Computed values

RPBE gives a perfect crystal of fcc Cu (pulled normal to (114) at 0 K with the lateral lattice held and no shear, in its smallest cell, which allows no slip, tension positive) a normal stress (at 32.25% strain) of 18.1 GPa, a normal stress (at 33% strain) of 18.1 GPa, a normal stress (at 36% strain) of 18.1 GPa and a normal stress (at 39% strain) of 17.9 GPa.